Relaxed structures from a DFT study of an As vacancy near the interface of Al2O3 on In-terminated InAs(001)

They can include metastable forms and reference structures, such as a clean host or a free molecule. Learned potentials proposed many of the starting structures, and made any amorphous part.

A periodic cell (Al62As39H2In48O104, charge +1), relaxed in HSE06:
255
Lattice="12.2171 0 0 0 12.2171 0 -0.1269 -0.2775 28.9809" pbc="T T T"
In 3.298 5.471 0.02
O 10.144 9.987 0.015
In 2.689 0.16 0.31
In 6.313 8.743 0.478
In 11.941 9.011 0.5
In 6.157 3.012 0.606
In 8.943 6.134 0.568
In 9.246 11.792 0.626
As 1.409 4.2 1.47
As 4.463 7.324 1.661
As 1.457 10.567 1.789
As 10.742 1.325 1.868
As 4.409 1.48 1.853
As 7.415 10.577 2.004
As 7.549 4.575 2.146
As 10.634 7.402 2.098
In 3.005 8.956 3.216
In 9.174 2.897 3.321
In 2.901 3.018 3.332
In 0.097 5.809 3.254
In 9.042 9.006 3.422
In 0.014 12.074 3.417
In 5.873 12.126 3.421
In 5.911 6.043 3.506
As 7.537 1.434 4.848
As 1.503 7.453 4.829
As 1.523 1.376 4.93
As 10.666 4.415 4.882
As 4.433 10.485 4.889
As 10.663 10.532 4.909
As 4.429 4.446 4.97
As 7.52 7.522 4.982
In 8.809 11.819 6.196
In 0.182 3.123 6.289
In 9.079 5.936 6.416
In -0.026 8.97 6.427
In 6.038 2.938 6.458
In 2.992 6.037 6.489
In 5.99 9.031 6.472
In 2.975 12.016 6.479
As 4.52 1.363 7.944
As 10.616 7.455 7.927
As 7.72 4.294 7.977
As 4.537 7.506 8.035
As 7.514 10.546 8.041
As 1.283 10.679 7.979
As 1.482 4.483 8.054
In 11.777 0.2 9.312
In 9.401 2.613 9.373
In 2.958 9.154 9.439
In 2.987 2.853 9.506
In 6.133 5.875 9.493
In 12.044 5.922 9.545
In 9.125 8.991 9.487
In 6.039 -0.06 9.571
As 1.499 7.486 10.835
As 1.355 1.362 10.948
As 10.629 10.613 10.909
As 7.627 1.472 11.012
As 4.543 4.371 10.985
As 7.589 7.467 11.009
As 4.479 10.617 11.032
As 10.562 4.33 11.063
In 0.036 9.047 12.32
In 2.969 5.957 12.392
In 2.934 -0.039 12.549
In 6.02 9.01 12.5
In 9.083 12.065 12.489
In 12.128 2.829 12.601
In 6.045 2.923 12.63
In 9.098 5.964 12.606
As 10.844 7.509 13.843
As 4.381 7.514 13.905
As 1.463 4.448 13.979
As 1.409 10.57 13.976
As 7.487 10.638 13.955
As 10.649 1.215 14.176
As 4.46 1.403 14.183
As 7.473 4.528 14.2
In 9.218 9.127 15.155
In 8.771 2.57 15.379
In 3.192 3.293 15.542
In 0.011 5.972 15.515
In 2.936 9.147 15.536
In 5.723 6.018 15.626
H 8.263 7.682 15.622
In 11.995 11.666 15.725
In 5.874 11.89 15.712
O 7.185 1.331 16.004
O 4.739 10.091 16.112
O 10.989 9.895 16.257
O 4.012 5.026 16.501
O 10.894 5.15 16.727
O 6.402 7.556 16.895
O 1.392 6.726 16.977
O 3.784 7.708 17.121
O 1.162 0.069 17.22
Al 5.176 8.766 17.204
O 2.389 2.607 17.342
O 8.324 9.793 17.273
O 8.921 2.654 17.419
O 1.739 9.626 17.473
Al 3.031 6.114 17.58
O 9.739 7.716 17.601
Al 7.955 8.062 17.6
Al 9.799 5.942 17.746
Al 7.252 1.352 17.775
O 11.453 1.789 17.794
O 8.16 5.322 17.811
O 5.997 0.071 17.924
Al 0.919 1.681 17.932
Al 10.717 9.193 17.85
Al 1.321 8.076 18.13
O 8.651 0.453 18.44
Al 1.844 11.145 18.381
Al 8.665 10.948 18.533
Al 8.206 3.771 18.569
O 5.705 9.623 18.601
Al 9.975 1.748 18.711
O 6.716 2.782 18.739
O 10.426 10.665 18.801
O 2.61 4.878 18.946
O 11.989 8.459 18.91
O 3.416 11.469 18.909
Al 2.929 3.138 18.966
Al 5.091 11.232 18.984
O 2.43 7.357 19.298
O 7.552 7.702 19.317
O 5.533 5.125 19.444
O 10.02 5.882 19.491
O 1.584 2.136 19.592
O 9.198 3.034 19.856
Al 6.373 6.508 19.92
O 0.775 11.535 19.873
O 8.027 10.221 19.957
O 4.223 2.647 20.092
Al 5.795 3.538 20.058
Al 6.56 9.163 20.196
Al 11.182 11.515 20.153
O 10.605 0.938 20.305
O 0.231 6.188 20.337
Al 1.94 5.7 20.416
O 5.261 7.828 20.355
O 11.535 3.399 20.48
Al 11.134 5.047 20.546
Al 3.554 7.917 20.545
Al 11.631 7.828 20.566
Al 9.07 6.616 20.845
O 5.533 10.794 20.756
Al 0.82 2.8 21.036
O 9.888 8.165 20.957
O 2.97 9.422 21.237
O 7.467 6.083 21.261
Al 1.529 -0.055 21.406
Al 10.086 2.397 21.361
Al 8.916 9.739 21.43
O 3.093 6.512 21.496
O 10.595 10.541 21.524
O 3.284 0.096 21.616
Al 4.222 1.653 21.645
O 6.69 3.588 21.589
O 1.706 4.233 21.567
O 5.919 1.093 21.663
O 10.12 5.535 21.882
O 7.346 8.815 21.935
Al 4.076 10.665 21.916
O 0.292 8.284 21.968
O 0.822 1.403 22.099
Al 6.59 11.744 22.238
O 8.763 1.681 22.349
O 8.265 11.172 22.346
Al 1.653 9.342 22.509
O 0.84 10.938 22.454
Al 7.069 2.179 22.613
Al 7.086 5.152 22.726
O 3.834 2.707 22.942
O 10.98 2.976 22.924
O 5.281 5.175 23.003
Al 4.032 6.411 22.96
Al 11.417 10.77 23.091
O 4.825 7.918 23.166
O 5.351 10.941 23.161
Al 1.499 4.582 23.349
Al 8.974 0.204 23.44
O 0.13 5.618 23.42
Al 6.534 8.16 23.384
O 10.847 0.218 23.503
O 8.463 4.351 23.527
Al 12.062 1.701 23.639
Al 10.442 4.973 23.591
O 3.008 10.404 23.6
O 7.153 0.588 23.792
Al 0.018 7.439 23.796
O 1.783 8.237 23.841
Al 4.794 3.74 23.918
O 2.843 5.574 24.039
O 7.23 6.63 23.98
O 6.346 2.861 24.193
O 11.495 9.386 24.177
O 1.074 3.139 24.264
O 10.48 6.743 24.298
Al 4.263 11.312 24.442
O 8.932 11.348 24.949
O 6.573 9.092 24.966
O 4.498 0.68 25.066
Al 8.335 3.636 25.127
Al 2.668 9.182 25.062
O 0.618 0.907 25.24
Al 6.493 1.29 25.335
O 10.072 4.151 25.337
Al 7.494 10.474 25.536
O 4.5 4.524 25.553
Al 3.41 5.96 25.718
O 0.382 7.533 25.695
Al 7.324 6.41 25.767
O 3.571 7.759 25.769
O 4.215 10.158 25.78
O 8.176 2.02 25.908
Al 1.318 2.46 25.862
Al 11.989 9.28 25.894
Al 10.463 6.902 26.024
O 1.437 10.159 26.009
O 7.258 4.634 26.169
Al 5.207 8.444 26.159
O 6.459 11.739 26.231
O 11.387 10.925 26.434
Al 0.681 11.786 26.41
O 5.848 6.879 26.546
O 8.76 7.101 26.501
Al 9.705 11.185 26.54
Al 4.106 1.386 26.632
O 5.642 2.248 26.717
O 2.76 2.358 26.738
Al 5.667 4.044 26.768
Al 10.919 4.035 26.853
O 10.743 8.437 26.939
O 8.444 9.962 26.926
O 0.206 3.145 27.02
O 2.313 5.672 27.077
O 11.414 5.716 27.062
Al 5.116 10.981 27.105
Al 0.764 6.609 27.169
Al 8.729 1.797 27.61
O 9.477 0.203 27.719
Al 9.109 8.559 27.75
O 5.509 9.402 27.722
O 4.053 -0.032 27.757
O 10.092 2.883 27.921
O 0.959 0.354 28.004
H 9.15 5.013 28.114
O 5.021 4.264 28.404
O 0.954 7.562 28.569
In 11.966 2.058 28.788
O 7.563 1.657 28.864
O 8.027 7.729 28.94

A periodic cell (Al62As39H2In48O104, net moment 1 μB), relaxed in HSE06:
255
Lattice="12.2171 0 0 0 12.2171 0 -0.1269 -0.2775 28.9809" pbc="T T T"
In 3.276 5.482 0.038
In 2.671 0.204 0.331
In 6.321 8.784 0.506
In 11.941 9.02 0.583
In 6.125 3.052 0.658
In 8.975 6.212 0.673
In 9.298 11.79 0.661
As 1.367 4.221 1.476
As 4.447 7.362 1.652
As 1.437 10.62 1.83
As 10.741 1.347 1.916
As 4.362 1.522 1.907
As 7.424 10.625 2.012
As 7.544 4.615 2.162
As 10.617 7.5 2.24
In 2.996 8.995 3.222
In 0.069 5.809 3.301
In 9.146 2.939 3.385
In 2.78 3.013 3.397
In 5.903 12.18 3.443
In 5.888 6.077 3.501
In 0.007 12.094 3.518
In 9.038 9.164 3.558
As 1.494 7.477 4.822
As 7.566 1.427 4.896
As 10.702 4.394 4.932
As 4.376 4.477 4.932
As 4.439 10.527 4.874
As 7.494 7.574 4.966
As 1.362 1.485 5.08
As 10.583 10.716 5.09
In 9.077 5.963 6.33
In 6.016 2.974 6.366
In 12.107 8.965 6.359
In 2.998 12.13 6.404
In 2.945 6.026 6.486
In 6.007 9.098 6.47
In 9.067 0.107 6.697
In 11.935 2.873 6.732
As 4.579 1.365 7.932
As 7.647 4.38 7.885
As 10.63 7.417 7.917
As 1.505 10.487 7.854
As 1.447 4.444 7.988
As 4.588 7.465 7.975
As 7.547 10.578 8.009
In 9.398 2.575 8.9
In 3.033 2.903 9.402
In 3.087 9.034 9.449
In 9.088 8.955 9.399
In 6.135 5.883 9.477
In 12.087 5.868 9.529
In 6.086 12.119 9.571
In 0.188 11.807 9.65
As 1.515 7.458 10.839
As 7.724 1.523 10.869
As 10.509 4.212 10.897
As 1.471 1.416 10.981
As 4.562 4.359 10.975
As 7.611 7.449 11.002
As 10.59 10.507 10.955
As 4.507 10.601 11.043
In 9.089 -0.081 12.437
In 2.982 5.927 12.388
In 0.054 8.969 12.36
In 12.062 2.825 12.542
In 9.135 5.875 12.506
In 6.054 8.995 12.494
In 2.999 -0.052 12.579
In 6.117 2.897 12.551
As 10.837 7.422 13.834
As 1.456 4.399 13.948
As 4.399 7.496 13.898
As 7.532 10.648 13.918
As 1.43 10.552 13.967
As 10.664 1.203 14.171
As 4.529 1.403 14.172
As 7.498 4.508 14.168
In 9.238 9.099 15.111
In 8.78 2.56 15.369
In 3.205 3.269 15.521
In 0.025 5.921 15.511
In 2.956 9.126 15.526
In 5.744 5.995 15.605
H 8.243 7.696 15.591
In 12.013 11.639 15.705
In 5.905 11.865 15.695
O 7.21 1.307 16
O 4.762 10.069 16.103
O 10.994 9.871 16.231
O 4.017 5.009 16.481
O 10.928 5.115 16.756
O 6.415 7.533 16.894
O 1.403 6.714 16.961
O 3.795 7.694 17.129
O 1.166 0.059 17.212
Al 5.19 8.746 17.2
O 2.396 2.597 17.332
O 8.364 9.771 17.283
O 8.929 2.64 17.413
O 1.745 9.614 17.465
Al 3.04 6.098 17.56
O 9.742 7.684 17.572
Al 7.965 8.044 17.596
Al 9.811 5.917 17.741
Al 7.263 1.338 17.768
O 11.46 1.784 17.794
O 8.17 5.302 17.792
Al 10.694 9.182 17.826
O 6.012 0.055 17.916
Al 0.925 1.672 17.924
Al 1.315 8.063 18.117
O 8.659 0.443 18.444
Al 1.85 11.132 18.371
Al 8.675 10.94 18.536
Al 8.21 3.757 18.561
O 5.726 9.614 18.59
Al 9.983 1.741 18.709
O 6.719 2.769 18.73
O 10.437 10.658 18.789
O 2.615 4.878 18.937
O 11.974 8.445 18.885
O 3.425 11.457 18.89
Al 2.931 3.136 18.956
Al 5.1 11.22 18.974
O 2.414 7.358 19.301
O 7.563 7.688 19.317
O 5.541 5.116 19.427
O 10.011 5.873 19.49
O 1.585 2.139 19.586
O 9.199 3.024 19.851
Al 6.37 6.501 19.915
O 0.782 11.533 19.864
Al 5.799 3.53 20.047
O 8.031 10.216 19.958
O 4.225 2.643 20.08
Al 11.189 11.508 20.144
Al 6.563 9.157 20.195
O 10.612 0.932 20.302
O 0.223 6.183 20.329
O 5.258 7.823 20.336
Al 1.936 5.704 20.407
O 11.532 3.397 20.481
Al 11.127 5.044 20.55
Al 11.628 7.827 20.549
Al 3.551 7.914 20.539
O 5.533 10.784 20.749
Al 9.059 6.616 20.838
O 9.886 8.161 20.95
Al 0.821 2.803 21.032
O 2.971 9.425 21.224
O 7.458 6.08 21.261
Al 1.529 -0.049 21.399
Al 10.085 2.388 21.361
Al 8.917 9.735 21.432
O 3.094 6.507 21.488
O 10.594 10.54 21.514
O 3.284 0.096 21.601
Al 4.222 1.652 21.638
O 6.688 3.584 21.578
O 1.701 4.239 21.564
O 5.918 1.09 21.654
O 10.107 5.533 21.881
O 0.291 8.294 21.943
O 7.345 8.808 21.932
Al 4.075 10.663 21.911
O 0.822 1.407 22.095
Al 6.59 11.745 22.243
O 8.758 1.673 22.343
O 0.837 10.944 22.442
O 8.263 11.165 22.353
Al 1.649 9.345 22.491
Al 7.066 2.18 22.609
Al 7.075 5.149 22.726
O 3.828 2.708 22.929
O 10.972 2.972 22.923
O 5.27 5.17 22.998
Al 4.024 6.411 22.959
O 4.822 7.917 23.143
Al 11.415 10.774 23.082
O 5.347 10.941 23.157
Al 8.969 0.202 23.448
Al 1.492 4.591 23.35
O 0.124 5.628 23.414
Al 6.528 8.158 23.384
O 10.841 0.217 23.495
O 8.45 4.346 23.526
Al 12.059 1.704 23.64
Al 10.433 4.98 23.593
O 3.004 10.405 23.588
O 7.145 0.588 23.787
Al 0.016 7.45 23.801
O 1.781 8.239 23.818
Al 4.781 3.737 23.918
O 2.837 5.58 24.042
O 7.218 6.625 23.979
O 6.335 2.859 24.18
O 11.493 9.388 24.161
O 1.064 3.147 24.264
O 10.472 6.751 24.29
Al 4.256 11.309 24.44
O 6.561 9.094 24.963
O 8.92 11.355 24.961
O 4.473 0.68 25.052
Al 8.325 3.638 25.132
Al 2.643 9.186 25.057
O 0.6 0.917 25.236
Al 6.48 1.293 25.331
O 10.059 4.164 25.336
Al 7.48 10.476 25.542
O 4.489 4.522 25.55
Al 3.413 5.97 25.728
O 0.402 7.563 25.687
Al 7.295 6.402 25.769
O 3.553 7.772 25.758
O 4.199 10.162 25.78
O 8.164 2.019 25.901
Al 1.296 2.469 25.869
Al 11.969 9.291 25.889
Al 10.424 6.898 26.015
O 1.419 10.178 25.992
O 7.241 4.628 26.176
Al 5.188 8.453 26.162
O 6.436 11.741 26.221
O 11.367 10.938 26.426
Al 0.663 11.799 26.415
O 5.805 6.87 26.518
O 8.728 7.088 26.501
Al 4.088 1.384 26.623
Al 9.684 11.192 26.562
O 5.62 2.246 26.692
O 2.747 2.365 26.725
Al 5.647 4.034 26.777
Al 10.904 4.047 26.858
O 10.707 8.443 26.887
O 8.422 9.966 26.933
O 0.185 3.148 27.026
O 11.415 5.729 27.025
O 2.305 5.697 27.083
Al 5.098 10.986 27.11
Al 0.752 6.635 27.165
Al 8.696 1.811 27.62
O 9.442 0.213 27.737
Al 9.104 8.566 27.748
O 5.502 9.406 27.721
O 4.036 -0.026 27.758
O 10.063 2.896 27.912
O 0.943 0.37 28.002
H 9.318 5.105 28.244
O 4.991 4.266 28.403
O 0.908 7.589 28.567
O 7.504 1.718 28.843
In 11.934 2.073 28.813
O 8.021 7.753 28.938
O 10.041 9.717 28.966

A periodic cell (Al62As39H2In48O104, charge -1), relaxed in HSE06:
255
Lattice="12.2171 0 0 0 12.2171 0 -0.1269 -0.2775 28.9809" pbc="T T T"
O 10.203 9.939 0.003
In 3.283 5.485 0.053
In 2.673 0.183 0.339
In 6.349 8.786 0.528
In 6.161 3.067 0.678
In 11.96 8.96 0.66
In 9.356 11.75 0.676
In 9.017 6.231 0.756
As 1.356 4.236 1.487
As 4.475 7.351 1.66
As 10.755 1.341 1.931
As 4.401 1.506 1.87
As 1.44 10.602 1.853
As 7.467 10.613 2.031
As 7.59 4.601 2.206
As 10.633 7.492 2.372
In 3.001 8.965 3.236
In 2.839 3.02 3.34
In 5.92 12.172 3.436
In 9.181 2.923 3.473
In 0.032 5.722 3.451
In 5.923 6.078 3.523
In -0.003 12.074 3.553
In 9.061 9.205 3.668
As 1.476 7.484 4.848
As 4.509 10.464 4.847
As 7.532 1.426 4.915
As 4.361 4.504 4.921
As 1.525 1.422 4.974
As 7.553 7.521 5.012
As 10.8 4.177 5.146
As 10.542 10.817 5.207
In 5.963 2.977 6.362
In 9.157 5.896 6.378
In 12.128 9.036 6.388
In 3.054 12.032 6.378
In 2.93 6.035 6.502
In 6.037 9.048 6.489
In 8.98 0.283 6.884
In 0.012 2.499 6.885
As 4.53 1.379 7.939
As 7.551 4.435 7.886
As 10.623 7.466 7.924
As 1.474 10.564 7.885
As 1.461 4.435 7.992
As 4.537 7.502 7.992
As 7.51 10.585 8.013
In -0.002 0.278 9.01
In 8.964 2.496 9.053
In 2.996 9.07 9.442
In 9.135 9.071 9.433
In 3.032 2.941 9.477
In 12.035 5.842 9.485
In 6.099 5.962 9.493
In 5.989 12.082 9.56
As 10.733 10.786 10.691
As 10.442 4.162 10.84
As 1.445 7.458 10.812
As 1.452 1.409 10.955
As 7.53 1.437 11.028
As 4.564 4.42 11.01
As 7.636 7.501 10.984
As 4.449 10.573 11.061
In -0.011 9.12 12.191
In 2.926 5.964 12.377
In 9.141 12.072 12.38
In 12.06 2.827 12.483
In 9.132 5.882 12.466
In 6.053 9.004 12.482
In 2.944 -0.041 12.551
In 6.029 2.927 12.635
As 10.842 7.499 13.724
As 1.41 4.424 13.935
As 4.387 7.505 13.883
As 1.397 10.546 13.937
As 7.543 10.646 13.904
As 10.652 1.209 14.142
As 4.459 1.392 14.2
As 7.501 4.527 14.175
In 9.243 9.092 15.091
In 8.775 2.556 15.356
In 3.155 3.281 15.504
In -0.003 5.997 15.459
In 2.948 9.138 15.485
In 5.73 6.003 15.584
H 8.284 7.68 15.635
In 12.001 11.645 15.673
In 5.905 11.867 15.679
O 7.201 1.313 15.999
O 4.743 10.081 16.1
O 10.986 9.874 16.232
O 4 5.009 16.464
O 10.894 5.192 16.703
O 6.396 7.548 16.872
O 1.387 6.718 16.958
O 3.772 7.695 17.13
O 1.143 0.067 17.207
Al 5.166 8.751 17.19
O 2.381 2.608 17.334
O 8.303 9.804 17.258
O 8.926 2.646 17.408
Al 3.025 6.093 17.536
O 1.745 9.626 17.457
O 9.728 7.722 17.611
Al 7.947 8.076 17.572
Al 9.796 5.949 17.741
Al 7.258 1.339 17.765
O 11.457 1.817 17.806
O 8.163 5.315 17.818
Al 10.719 9.189 17.829
O 6.013 0.053 17.919
Al 0.919 1.679 17.923
Al 1.333 8.072 18.109
O 8.657 0.449 18.442
Al 1.843 11.144 18.358
Al 8.659 10.943 18.521
Al 8.211 3.759 18.559
O 5.684 9.608 18.595
Al 9.977 1.746 18.706
O 6.721 2.77 18.731
O 10.424 10.657 18.786
O 2.614 4.881 18.932
O 11.992 8.452 18.887
O 3.412 11.481 18.891
Al 2.93 3.138 18.952
Al 5.086 11.225 18.969
O 2.408 7.363 19.313
O 7.539 7.706 19.294
O 5.538 5.116 19.433
O 10.027 5.876 19.488
O 1.59 2.134 19.589
O 9.202 3.029 19.852
Al 6.378 6.503 19.902
O 0.774 11.534 19.858
Al 5.8 3.53 20.046
O 8.024 10.217 19.95
O 4.225 2.643 20.079
Al 11.182 11.507 20.138
Al 6.556 9.155 20.183
O 10.607 0.93 20.3
O 0.229 6.179 20.333
Al 1.944 5.708 20.404
O 5.262 7.816 20.353
O 11.539 3.39 20.488
Al 11.137 5.037 20.544
Al 11.636 7.825 20.544
Al 3.555 7.912 20.54
O 5.531 10.789 20.746
Al 9.078 6.602 20.846
O 9.89 8.154 20.949
Al 0.831 2.801 21.035
O 7.47 6.075 21.248
O 2.978 9.424 21.225
Al 1.529 -0.051 21.389
Al 10.089 2.385 21.36
Al 8.915 9.73 21.421
O 3.101 6.504 21.493
O 10.595 10.534 21.509
O 3.284 0.096 21.601
Al 4.225 1.651 21.636
O 6.693 3.579 21.576
O 1.711 4.237 21.564
O 5.92 1.086 21.657
O 10.119 5.517 21.881
O 0.296 8.292 21.94
O 7.348 8.805 21.928
Al 4.077 10.665 21.911
O 0.823 1.402 22.095
Al 6.592 11.738 22.238
O 8.763 1.667 22.343
O 8.268 11.16 22.347
O 0.841 10.941 22.435
Al 1.654 9.343 22.488
Al 7.071 2.173 22.608
Al 7.084 5.143 22.717
O 3.834 2.706 22.929
O 10.975 2.968 22.929
O 5.281 5.163 23
Al 4.034 6.405 22.962
Al 11.421 10.765 23.076
O 4.831 7.909 23.161
O 5.353 10.929 23.154
Al 8.971 0.192 23.448
Al 1.511 4.584 23.354
O 0.141 5.619 23.417
Al 6.538 8.152 23.382
O 10.843 0.208 23.493
O 8.454 4.335 23.523
Al 12.064 1.696 23.641
Al 10.449 4.962 23.592
O 3.008 10.403 23.59
O 7.151 0.576 23.785
Al 0.032 7.441 23.804
O 1.795 8.231 23.807
Al 4.791 3.73 23.922
O 7.234 6.617 23.968
O 2.856 5.572 24.05
O 6.344 2.848 24.179
O 11.507 9.383 24.158
O 1.074 3.138 24.262
O 10.486 6.74 24.283
Al 4.267 11.295 24.442
O 6.576 9.079 24.966
O 8.925 11.339 24.962
O 4.487 0.666 25.05
Al 8.331 3.622 25.128
Al 2.643 9.176 25.057
O 0.6 0.909 25.236
Al 6.489 1.278 25.332
O 10.066 4.152 25.332
O 4.499 4.5 25.555
Al 7.491 10.456 25.555
Al 3.445 5.965 25.74
O 0.433 7.567 25.687
Al 7.294 6.381 25.76
O 3.549 7.77 25.767
O 4.213 10.147 25.779
O 8.178 2.001 25.895
Al 1.306 2.458 25.869
Al 11.976 9.281 25.89
Al 10.416 6.878 26.007
O 1.426 10.175 25.992
O 7.248 4.61 26.175
Al 5.19 8.441 26.158
O 6.447 11.723 26.225
O 11.375 10.927 26.429
Al 0.668 11.792 26.421
O 5.785 6.84 26.48
O 8.724 7.061 26.499
Al 4.098 1.363 26.626
Al 9.693 11.182 26.563
O 5.629 2.227 26.689
O 2.76 2.346 26.716
Al 5.656 4.012 26.784
Al 10.92 4.034 26.852
O 10.704 8.425 26.86
O 8.439 9.95 26.945
O 0.201 3.14 27.027
O 11.431 5.716 26.993
O 2.325 5.691 27.086
Al 5.11 10.966 27.116
Al 0.765 6.623 27.159
Al 8.715 1.798 27.619
O 9.45 0.193 27.746
O 5.521 9.384 27.72
O 4.038 -0.05 27.752
Al 9.123 8.545 27.756
O 10.077 2.887 27.902
O 0.953 0.364 28.004
O 5.006 4.26 28.41
H 9.466 5.148 28.351
O 0.894 7.551 28.58
O 7.513 1.736 28.825
In 11.956 2.084 28.835
O 8.036 7.729 28.941
